Calculated properties

r²SCAN+rVV10 gives La_Hf–V_O pair at the 180° (100) DW in polar o-phase Hf₀.₅Zr₀.₅O₂ (Pca2_1) (tetragonal displacement pattern kept, polar layers unshifted, cations ordered on alternate (001) planes, +1 charge state, defect at (x, y, z) = (0, 0, 0) and (0.25, -0.25, 0.25) of the nonpolar parent cell, 3-fold O site, areal defect density 1/(51 Å²) on the wall) (remark: the defect changes its form as the wall passes) a shortest La bond length in the preferred domain of 2.18 Å and a QB(La), lower-energy domain of 2.11 e.
r²SCAN+rVV10 gives the O vacancy paired with La replacing Hf at a head-to-tail 90° domain wall parallel to (011) in the ferroelectric o-phase (Pca21) of HfO₂ (a twin that exchanges b and c, by the operation (a,c,b), charge +1, defect at (0, 0, 0) and (0.25, -0.25, -0.25) of the non-polar parent's cell, 3-fold O site, one defect per 74 Å² of wall) a min. La bond length (most stable DW site) of 2.19 Å, a Bader partial charge of the lanthanum atom at its most favorable site at the domain wall of 2.12 e, a shortest La bond length in the preferred domain of 2.19 Å and a QB(La), lower-energy domain of 2.11 e.